crystal & space group & theory & result \\
\hline
Ta$_2$Se & P4/ncc & r2SCAN+rVV10 & crystal density 12.45 g cm⁻³; formation energy ΔE$_{cp}$ relative to the most competing phases 14 meV/atom; cohesive energy E$_c$ 6.98 eV per atom; DOS at the Fermi level 0.73 per eV per atom \\
CuAuO$_2$ & R$\bar{3}$m & r2SCAN & crystal density 10.37 g cm⁻³; formation energy ΔE$_{cp}$ relative to the most competing phases -42 meV/atom; cohesive energy E$_c$ 3.74 eV per atom; DOS at the Fermi level 0.18 per eV per atom \\
Ir$_4$B$_3$ & Immm & r2SCAN & crystal density 16.18 g cm⁻³; formation energy ΔE$_{cp}$ relative to the most competing phases 269 meV/atom; cohesive energy E$_c$ 6.71 eV per atom; DOS at the Fermi level 0.46 per eV per atom \\
Ba$_3$SnO$_5$ & P4/mmm & BEEF-vdW & crystal density 6.14 g cm⁻³ \\
Sr$_2$CdAs$_2$ & Cmc2$_1$ & r2SCAN+rVV10 & crystal density 5.10 g cm⁻³; formation energy ΔE$_{cp}$ relative to the most competing phases -73 meV/atom; cohesive energy E$_c$ 3.42 eV per atom \\
RbSn$_{30}$MoSe$_{32}$ & P1 & r2SCAN+rVV10 & crystal density 5.97 g cm⁻³; formation energy ΔE$_{cp}$ relative to the most competing phases 36 meV/atom \\
Ca$_6$La$_{14}$Sn$_7$GeO$_{42}$ & R3 & HSE06 & crystal density 6.16 g cm⁻³ \\
PbZn$_2$O$_4$ & P4$_1$22 & r2SCAN+U & crystal density 7.78 g cm⁻³; formation energy ΔE$_{cp}$ relative to the most competing phases 14 meV/atom \\
Mg$_2$SnSe$_2$I$_2$ & R$\bar{3}$m & r2SCAN+rVV10 & crystal density 4.88 g cm⁻³; formation energy ΔE$_{cp}$ relative to the most competing phases 49 meV/atom; cohesive energy E$_c$ 3.23 eV per atom \\
Fe17V2O4(PO4)11 & P1 & r2SCAN+U & crystal density 3.92 g cm⁻³; formation energy ΔE$_{cp}$ relative to the most competing phases 14 meV/atom \\
Ta$_3$W$_8$N$_{18}$ & Amm2 & r2SCAN & crystal density 12.05 g cm⁻³; formation energy ΔE$_{cp}$ relative to the most competing phases 64 meV/atom; cohesive energy E$_c$ 6.67 eV per atom; DOS at the Fermi level 0.22 per eV per atom \\
SrHfAsN & P4/nmm & r2SCAN & crystal density 6.68 g cm⁻³; formation energy ΔE$_{cp}$ relative to the most competing phases 63 meV/atom; cohesive energy E$_c$ 5.52 eV per atom \\